DFT results

ion-pair production in the gas phase (e + Ge(SH)4 → Ge(SH)3⁺ + SH⁻ + e) was studied in r²SCAN-D4//ωB97X-D3(BJ) (remark: not checked against measurements), where its thermochemical threshold at 0 K equals 7.80 eV.
the gas-phase ion-pair formation e⁻ + BCl3(NCMe) → BCl3⁻ + MeCN⁺ + e⁻ (NCMe: acetonitrile) was studied in r²SCAN-D4//ωB97X-D3(BJ) (remark: not checked against measurements), where its thermochemical threshold at 0 K equals 11.37 eV.
the gas-phase dissociative electron attachment e⁻ + MoCpH(CO)2 → MoCpH(CO)⁻ + CO was studied in B2GP-PLYP-D3(BJ)//ωB97X-D3(BJ) (remark: not checked against measurements; a ground state's spin is unsure), where its thermochemical threshold at 0 K equals 0.80 eV.
the dissociative (e,2e) ionization of gas-phase InCl(OH)2 to OH⁺ and neutral InCl(OH) was studied in CCSD(T)//ωB97X-D3(BJ) (remark: not checked against measurements), where its thermochemical threshold at 0 K equals 16.51 eV.
Within PBE0-D3(BJ)//ωB97X-D3(BJ), dissociative electron attachment to gas-phase Ti(O)H2 yielding O⁻ and TiH2 (remark: not checked against measurements) is found to have a thermochemical threshold at 0 K of 5.35 eV.
the gas-phase dissociative electron attachment e⁻ + HSO2 → SO2⁻ + H was studied in CCSD(T)//ωB97X-D3(BJ) (remark: not checked against measurements), where its thermochemical threshold at 0 K equals -0.42 eV.
dissociative ionization of gaseous NS by electron impact to give N + S⁺ + 2 e⁻ was studied in B2GP-PLYP-D3(BJ)//ωB97X-D3(BJ) (remark: not checked against measurements), where its thermochemical threshold at 0 K equals 14.92 eV.
the gas-phase dissociative electron attachment e⁻ + IrOBr3 → IrBr3⁻ + O was studied in CCSD(T)//ωB97X-D3(BJ) (remark: not checked against measurements; a large triples correction; a ground state's spin is unsure), where its thermochemical threshold at 0 K equals 0.67 eV.
Within ωB97M-V//ωB97X-D3(BJ), dissociative electron attachment to gas-phase In(OAc) giving In⁻ + OAc (remark: not checked against measurements; an atom's spin-orbit lowering may be too small) is found to have a thermochemical threshold at 0 K of 4.18 eV.
Within ωB97M-V//ωB97X-D3(BJ), the gas-phase dissociative ionization e⁻ + TaCl4(StBu) → TaCl3(StBu)⁺ + Cl + 2 e⁻ (remark: not checked against measurements) is found to have a thermochemical threshold at 0 K of 10.17 eV.
Within B2GP-PLYP-D3(BJ)//ωB97X-D3(BJ), the gas-phase dissociative electron attachment e⁻ + AlCl2(NMe2) → AlCl(NMe2)⁻ + Cl (remark: not checked against measurements) is found to have a thermochemical threshold at 0 K of 3.40 eV.
the gas-phase dissociative ionization e⁻ + Nb(NEt2)3 → Nb(NEt2)2 + NEt2⁺ (rearranged) + 2 e⁻ was studied in ωB97M-V//ωB97X-D3(BJ) (remark: not checked against measurements), where its thermochemical threshold at 0 K equals 8.40 eV.
the gas-phase dissociative ionization e⁻ + GeMeI3 → GeMeI2⁺ + I + 2 e⁻ was studied in CCSD(T)//ωB97X-D3(BJ) (remark: not checked against measurements), where its thermochemical threshold at 0 K equals 9.76 eV.
Within r²SCAN-D4//ωB97X-D3(BJ), the gas-phase ion-pair formation e⁻ + Hacnac → CH3NHC(CH2)CHC(O)CH3⁺ (rearranged) + H⁻ + e⁻ (parent molecule: 4-methylamino-3-penten-2-one) (remark: not checked against measurements) is found to have a thermochemical threshold at 0 K of 10.15 eV.
Within PBE0-D3(BJ)//ωB97X-D3(BJ), the gas-phase dissociative ionization e⁻ + RuH2Cl → RuHCl⁺ + H + 2 e⁻ (remark: not checked against measurements; a species has a lower, rearranged form) is found to have a thermochemical threshold at 0 K of 10.84 eV.
Within PBE0-D3(BJ)//ωB97X-D3(BJ), the gas-phase dissociative electron attachment e⁻ + SiClBr → SiCl⁻ + Br (remark: not checked against measurements) is found to have a thermochemical threshold at 0 K of 2.43 eV.